Simulation summary

PdTl2Po2 (space group Pbam, no. 55); r2SCAN+rVV10, for the best-conducting or the mean polarisation; energy of the lowest plasmon for the best-conducting or the mean polarisation: 12.49 eV